MgCdS2 [P3m1], at 4 GPa by LDA (remark: without LO-TO splitting) → highest Γ-point phonon frequency 376 cm^-1
ordered BaZr0.5Ti0.5O3 [Fm-3m], +1.5% axial strain along [110] at fixed cross-section by PET-OMat-S+D3(BJ) (machine-learned potential) (remark: without LO-TO splitting) → highest Γ-point phonon frequency 749 cm^-1